DFT results

With PET-OMat-S (machine-learned potential), we obtain for Mo2BGa (P63/mmc) a V/N of 14 Å³ per atom.

Calculations on AlAgSeTe (Cc) with r²SCAN yield a V/N of 28 Å³ per atom.

With SevenNet-l3i5 (machine-learned potential), we obtain for Al3InN3P (P3m1) a V/N of 14 Å³ per atom.

Calculations on CaSrPBr (R3m) with r²SCAN yield a V/N of 30 Å³ per atom.

Calculations on ZnHg2Mg2S5 (R3m) with PET-MAD-S 1.6 (machine-learned potential) yield a V/N of 23 Å³ per atom.

With r²SCAN, we obtain for Li5H4F (R-3m) a V/N of 8 Å³ per atom.

Calculations on Ag2H6N2IBr (Pm) with PBEsol yield a V/N of 15 Å³ per atom.

With r²SCAN, we obtain for AlGa7N5As3 (P3m1) a V/N of 15 Å³ per atom.